cadmium sulphide (P3121) was studied in PBE, where its energy difference ΔE with respect to the zincblende phase equals 114.4 meV/atom.

Within revPBE, rocksalt gallium(III) phosphide (Fm-3m) (remark: doubtful: it includes the strain energy of another functional's geometry) is found to have an energy difference ΔE with respect to the zincblende phase of 433.1 meV/atom.